1. MnP-type WP, -1% biaxial strain in the (010) plane: PBEsol lowest optical phonon at the zone centre (negative if imaginary) 131.4 cm⁻¹
2. GeSi5C2 (Pmm2), +2.4% uniaxial strain along [100]: HISS lowest optical phonon at the zone centre (negative if imaginary) 117.3 cm⁻¹
3. AlB3N4 (P-4m2), -1.5% uniaxial strain along [110]: PBEsol lowest optical phonon at the zone centre (negative if imaginary) 271.2 cm⁻¹, mean lattice thermal conductivity at 300 K 241.2 W/(m K), lattice thermal conductivity across the c axis at 300 K 283.9 W/(m K), lattice thermal conductivity along the c axis at 300 K 155.6 W/(m K), mean lattice thermal conductivity at 300 K with a single isotope of each element 267.4 W/(m K)
4. CaCdCu4O6 (Pmm2), -3% biaxial strain in the (100) plane: PET-OMAD-S (machine-learned potential) lowest optical phonon at the zone centre (negative if imaginary) 75.61 cm⁻¹
5. In6WO12 (R-3): r²SCAN lowest optical phonon at the zone centre (negative if imaginary) 92.97 cm⁻¹
6. PtS (P42/mmc), -1.6% biaxial strain in the (110) plane: PBEsol lowest optical phonon at the zone centre (negative if imaginary) 105.1 cm⁻¹
7. Zr2Ir (I4/mcm), +1.5% shear strain between [100] and [001]: HSE06 lowest optical phonon at the zone centre (negative if imaginary) 87.16 cm⁻¹
8. Y10CuAu (I4/mmm), on the lattice of La10CuAu: PBEsol lowest optical phonon at the zone centre (negative if imaginary) 35.99 cm⁻¹
9. CdZn3S2Se2 (R3m): r²SCAN lowest optical phonon at the zone centre (negative if imaginary) 35.42 cm⁻¹
10. CdGa2SnO6 (P-3m1): SevenNet-l3i5+D3(BJ) (machine-learned potential) lowest optical phonon at the zone centre (negative if imaginary) 53.40 cm⁻¹
11. InAlPSb (P222_1): HSE06 lowest optical phonon at the zone centre (negative if imaginary) 53.93 cm⁻¹
12. In2Al2NAs3 (P-4m2): HSE06 lowest optical phonon at the zone centre (negative if imaginary) 62.80 cm⁻¹